Simulation summary

| compound | case | functional | remark | most stable defect charge state with the Fermi energy at the top of the germanium valence band [e] | q at EF = E_CBM of Ge [e] |
|---|---|---|---|---|---|
| a Ge dangling bond (backed by three Ge) near the interface of GeO2 on Ge(001) | 1.4 Å into the Ge from interface 2 | HISS | one site in one model; shallow levels aren't counted | 0.00 | -1 |
| threefold-coordinated Ge atom bonded to two Ge and one O, close to the HfO2/Ge(001) interface | 0.3 Å into the Ge from interface 2, the lower (001) face of Ge against HfO2 | HSE06 hybrid DFT | one site in one model; shallow levels aren't counted | 0.00 | -1 |